Calculated properties

At the r2SCAN ΔSCF level, the nearest metal to an H on metal at an O vacancy holding one H (charge -1; with two electrons trapped on metals) in amorphous In-Ga-Zn oxide (In:Ga:Zn = 1:1:2) (remark: not checked against measurements; a learned potential made the glass; most sites may ionize in a larger cell; some sites include a lasting rearrangement of the glass; most sites are probably less stable than at charge +1) shows a scatter (1σ) of the core-level Ga 2p binding-energy shift (over 5 sites where that is Ga) of 0.25 eV.
At the HSE06 ΔSCF on r2SCAN geometries level, the nearest metal to an H on metal at an O vacancy holding one H (charge -1; with two electrons trapped on metals) in InGaZnO4 quenched into the amorphous state at 3 K ps⁻¹ (remark: not checked against measurements; a learned potential made the glass; most sites may ionize in a larger cell; some sites include a lasting rearrangement of the glass; most sites are probably less stable than at charge +1) shows a scatter (1σ) of the core-level Ga 2p binding-energy shift (over 6 sites where that is Ga) of 0.33 eV.
According to HSE06 ΔSCF on r2SCAN geometries, the metal atom (of those within 4 Å) whose 1s level changes most at interstitial H (charge +1) in amorphous In-Ga oxide (In:Ga = 1:2) (remark: not checked against measurements; a learned potential made the glass; some sites include a lasting rearrangement of the glass) has a scatter (1σ) of the core-level Ga 2p binding-energy shift (over 7 sites where that is Ga) of 0.25 eV.
According to r2SCAN ΔSCF, a metal with a share of the trapped electrons at interstitial H (charge -1; with two electrons trapped on metals) in amorphous 2:2:1 indium-gallium-zinc oxide (remark: not checked against measurements; a learned potential made the glass; some sites may ionize in a larger cell; some sites aren't minima in HSE06; some sites include a lasting rearrangement of the glass; most sites are probably less stable than at charge +1) has a scatter (1σ) of the core-level Ga 2p binding-energy shift (over 10 sites where that is Ga) of 0.11 eV, a scatter (1σ) of the core-level In 3d binding-energy shift (over 39 sites where that is In) of 0.23 eV and a scatter (1σ) of the core-level Zn 2p binding-energy shift (over 6 sites where that is Zn) of 0.07 eV.